Task: estimate the r2SCAN+rVV10 result for sphalerite-structure AlN:(Zn,W) with 6.25 at.% Zn and 2.08 at.% W relative to all cations (0 GPa, Al44Zn3WN48 quasirandom supercell, single configuration).
Answer: average Bader charge per Al atom 2.49 e, average Bader charge per Zn atom 1.07 e, average Bader charge per W atom 2.49 e and average Bader charge per N atom -2.40 e

Q: What does LAK on r2SCAN geometries give for an O atom (bonded to 1 In and 3 Zn; 2.67 Å from the defect) at an O vacancy holding one H (charge +1; as H on metal; the missing O was bonded to 2 In and 2 Zn; nearest metals Zn at 1.8 Å, Zn at 2.3 Å, In at 2.5 Å, In at 2.6 Å and Zn at 2.8 Å) in amorphous In-Zn oxide (In:Zn = 1:3) (remark: such values missed their lab check; a learned potential made the glass; the sign means little, as η is near 1)?
A: The C_Q (e²qQ/h) of ¹⁷O is -2.04 MHz.